DFT results

1. brookite TiO2 (Pbca), (010) surface, 13.8 Å film: DFT (PBEsol) electron affinity 5.5 eV [measured: TiO2 (phase not stated): electron affinity = 4.1 eV (from conduction band minimum versus vacuum)]
2. Ti3NiO6 (R3), N substituting for O (site 1 of 2), 16.7% N: DFT (PBE) lattice constant a 5.081 Å, lattice constant c 14.12 Å, mean distance from the doped site to its 4 nearest neighbours 1.954 Å, change in volume per atom 0.770 %
3. ordered Ta0.5Nb0.5C (C2/m, no. 12): DFT (PBEsol) formation energy -0.7 eV per atom
4. Mo (Im-3m), (001) surface, 7.9 Å film: MEAM (force field) surface energy 2.9 J/m² [measured: Mo (Im-3m): mean surface energy = 2.6 J/m²]
5. Pt2Pd2GeSi (Cm, no. 8), point defect Sb_{Si} (next to 4 Pd and 4 Pt), 1 of 6 replaced: DFT (PBEsol) lattice constant a 7.325 Å, lattice constant b 3.953 Å, lattice constant c 13.35 Å, mean distance from the doped site to its 8 nearest neighbours 2.637 Å, change in volume per atom 2.151 %
6. Be2GaTi3(10-10) (P-3m1, no. 164), thickness t = 3.7 Å: DFT (PBEsol) mean distance to the nearest neighbour 2.397 Å, distance between the film's outermost nuclei 2.434 Å, shortest distance between two atoms 2.347 Å
7. LaYH6O6 (P-6): SevenNet-0 (machine-learned potential) volume 10 Å³ per atom
8. FePtNi6 (P4/mmm, no. 123): DFT-LDA density of states within about 0.4 eV of the Fermi level 1.322 states/eV per atom, spin polarisation near the Fermi level -37.48 %, largest spin moment on one atom 2.696 μB
9. InBNP(11-20) (P3m1, no. 156), thickness t = 10.1 Å: DFT (PBE) ionization potential 4.6 eV
10. Ga3Al2P5 (R3m), (11-20) surface, 5.8 Å film: DFT (PBEsol) ionization potential 5.6 eV
11. TaW2Mo(010) (Cmm2, no. 35), thickness t = 4.5 Å: DFT (PBEsol) work function 4.7 eV
12. Zn4SSe2Te (P3m1, no. 156), point defect S_{i}^×, supercell size: 32 atoms: DFT (PBE) calculated widest gap near the Fermi level 0.448 eV, calculated gap between filled and empty levels 0.448 eV
13. Li2TaNbO6 (R3, no. 146), point defect v_{Li}^× (site 2 of 2), 40-atom supercell, referenced to the pure elements: DFT (PBEsol) formation energy 5.2 eV
14. HfSnSSe3 (P3m1, no. 156), point defect v_{Se}^× (site 3 of 3), supercell size: 24 atoms: r2SCAN+D3(BJ) (remark: doubtful: the moment doesn't fit the electron count, so bands are partly filled on this k-mesh) net spin moment of the cell 1.452 μB, largest spin moment on one atom 0.218 μB
15. TiSn3O8 (C222, no. 21): rigid-ion Morse (force field) volume 13 Å³ per atom
16. CoPdNi(11-20) (P3m1, no. 156), thickness t = 3.9 Å: DFT (PBEsol) surface energy 2.2 J/m²
17. AuAg3(001) (C2/m, no. 12), thickness t = 4.9 Å: DFT-LDA work function 5.2 eV
18. CdCoTe2 (R3m, no. 160): DFT-LDA (remark: not the ground state) density of states within about 0.2 eV of the Fermi level 0.831 states/eV per atom, mean Fermi velocity 2.770 10⁵ m/s, spin polarisation near the Fermi level -39.50 %, largest spin moment on one atom 1.619 μB
19. ordered Hf0.8Ti0.2Se2 (C2/m, no. 12): r2SCAN meta-GGA (remark: doubtful: it includes the strain energy of another functional's geometry) formation energy -1.5 eV per atom
20. HfSTe, 2D slab: DFT (PBE) (remark: doubtful: the k-mesh, or the interpolation on it, may be too coarse) lattice constant a 3.779 Å, mean distance to the nearest neighbour 2.667 Å, height between the outermost atoms 3.236 Å, mean distance from Te to its 3 nearest neighbours 2.908 Å
21. ordered AlP0.5As0.5 (R3m, no. 160): DFT-LDA (remark: doubtful: it includes the strain energy of another functional's geometry) formation energy -0.5 eV per atom
22. Y2O3 (P21/m, no. 11): DFT (PBEsol) calculated band gap 2.7 eV [measured: Y2O3 (Ia-3): band gap = 5.6 eV (approximate)]
23. Fe2Co (Fmmm), (010) surface, 6.0 Å film: DFT (PBEsol) work function 5.0 eV
24. CsCl-type CoAl(110), thickness t = 9.9 Å: r2SCAN meta-GGA density of states within about 0.2 eV of the Fermi level 0.502 states/eV per atom
25. ZrO2 (Pnma), neutral He interstitial, 24-atom cell: PBE0@PBE calculated widest gap near the Fermi level 7.021 eV, calculated gap between filled and empty levels 7.021 eV [measured: undoped ZrO2 (phase not stated): band gap = 5.7 eV (approximate)]
26. TaMoN2 (P-3m1, no. 164), point defect C_{i}^×, supercell size: 36 atoms: DFT (PBE) density of states within about 0.4 eV of the Fermi level 0.363 states/eV per atom
27. MoCrAl (I4mm, no. 107): DFT (PBEsol) lattice constant a 3.067 Å, lattice constant c 8.797 Å
28. CoNi2Si6 (P-3m1), (10-10) surface, 6.6 Å film: DFT (PBE) surface energy 1.6 J/m²
29. dhcp Co (P63/mmc), (0001) surface, 13.9 Å film: WC density of states within about 0.2 eV of the Fermi level 0.870 states/eV per atom, spin polarisation near the Fermi level -62.46 %, largest spin moment on one atom 1.719 μB
30. Al2Ga2AsPSb2 (Pm, no. 6): PET-OMat-S (machine-learned potential) volume 26 Å³ per atom
31. RhIrO4 (Cmmm, no. 65): SevenNet-0 (machine-learned potential) shear modulus (Hill average) 73.05 GPa, Young's modulus (Hill average) 199.6 GPa
32. GeTe, slab model of the (100) surface, approx. thickness 12 Å, Pb instead of the outermost Ge: HSE06 hybrid DFT (remark: doubtful: the step to a band edge, which was taken from another method's bands, may not hold here) calculated band gap 0.0 eV